First-principles data

CsZnScSeS2 (space group Cmc21) | HSE06 | calculated bandgap energy 2.98 eV
K3Sc3Po2Se4 (space group C2/m) | HSE06 | calculated bandgap energy 1.83 eV
GdO$_{12}$Sc$_{3}$Y$_{2}$ (space group P1) | HSE06 | calculated bandgap energy 5.37 eV
indium vanadate (InVO$_{4}$) (space group Pnma) | HSE06 | calculated bandgap energy 4.75 eV
B$_{2}$CMg$_{3}$Ni$_{7}$ (space group Cm), treated as non-magnetic | r2SCAN | calculated bandgap energy 0.00 eV
Br$_{3}$LiPb$_{3}$Se$_{4}$Si (space group P6$_{3}$) | DD-RSH-CAM with spin-orbit coupling | calculated bandgap energy 2.99 eV
S$_{8}$SiSn$_{3}$ (space group C2/m) | HSE06 | calculated bandgap energy 1.93 eV
palladium(II) fluoride (PdF$_{2}$) (space group P2$_{1}$/c) | HSE06 | calculated bandgap energy 2.89 eV